We ran r2SCAN on NaCoH4 (Imma) and found that its maximum mass loss as H2 is 4.69 %.